First-principles data

As1 Nb9 O25 [P4/n]; PBEsol; mh* (harmonic average over directions): 3.867 m_e
C2H4N2Se2 [P2_1/c]; rVV10; mh* (harmonic average over directions): 1.225 m_e
C2N2O6S2 [C2/c]; r²SCAN+D3(BJ)-ATM (remark: doubtful); mh* (harmonic average over directions): 7.021 m_e
Mg2Sn2SiO8 [C2/m]; PBEsol; mh* (harmonic average over directions): 2.190 m_e
silver thiogallate (AgGaS2) [P3m1], uniaxially strained by +1.5% along [11-20]; SCAN+rVV10 (remark: doubtful); mh* (harmonic average over directions): 0.573 m_e
ordered In0.5Al0.5Se [I-42d]; LDA; mh* (harmonic average over directions): 0.415 m_e
BeZnGe2N4 [Aem2]; PBEsol (remark: doubtful); mh* (harmonic average over directions): 0.984 m_e
BaIn2O4 (barium indium oxide) [R-3m]; LDA (remark: doubtful); mh* (harmonic average over directions): 2.573 m_e